We ran DFT (r2SCAN) on BaNd2ZnO5 (No. 140) (at 600 K) and found that its lattice thermal conductivity (k_L) is 1.8 W/(m K), its phonon thermal conductivity of the isotopically pure crystal is 1.8 W/(m K), its lattice contribution to the thermal conductivity with 100 nm grains is 1.6 W/(m K), its thermal diffusivity due to phonons is 0.67 mm²/s, its isochoric heat capacity per unit volume is 2.69 MJ/(m³ K) and its heat-capacity-weighted phonon–phonon linewidth in per cent of frequency is 7.6.

We ran PBEsol + SOC on C15 LaPt2 and found that its unscreened plasma frequency is 2.7 eV, its v_F,rms is 0.39 ×10⁶ m/s, its logarithmic average phonon frequency ω_log is 11 meV, its Allen–Dynes root-mean-square phonon frequency ω_2 is 12 meV, its product λ⟨ω²⟩ of electron-phonon coupling strength and mean-square phonon energy is 33 meV² and its energy below which phonons contribute 50% of the EPC constant λ is 10 meV.

We ran DFT (r2SCAN) on La2GaSbO7 (No. 74) and found that its mean phonon frequency ⟨ω⟩ for La atoms is 140 1/cm, its mean phonon frequency ⟨ω⟩ for Ga atoms is 194 1/cm, its mean phonon frequency ⟨ω⟩ for Sb atoms is 239 1/cm and its mean phonon frequency ⟨ω⟩ for O atoms is 414 1/cm.

When CaGd2O4 (No. 62) (at 300 K) is calculated with DFT (r2SCAN), the cutoff frequency for 50% of the phonon heat transport is 66 1/cm and the cutoff frequency for 90% of the phonon heat transport is 184 1/cm.